Within HSE06, Rb2AuAs in No. 63 is found to have a calculated band gap of 1.55 eV.
Within r2SCAN, K3Na2InO4 in P21/c is found to have a calculated band gap of 2.57 eV.
Tb2Cu(SO4)2(OH)4 in No. 14 was studied in HSE06 (remark: 4f levels left out), where its calculated band gap equals 4.44 eV.
Ac3Al2TiO9 in No. 12 was studied in r2SCAN+U, where its calculated band gap equals 1.47 eV.
sodium beta-alumina in No. 160 was studied in r2SCAN, where its calculated band gap equals 5.34 eV. Measurements on NaAl11O17 (β-alumina, P63/mmc) find a band gap of 6.0 eV.
Cs2Sr2IrO6 in C2/m was studied in HSE06, where its calculated band gap equals 2.33 eV.
Li3Mn3RhS8 in No. 166 was studied in HSE06, where its calculated band gap equals 0.00 eV.
Within HSE06, C9H6O8Pb2 in No. 2 is found to have a calculated band gap of 4.14 eV.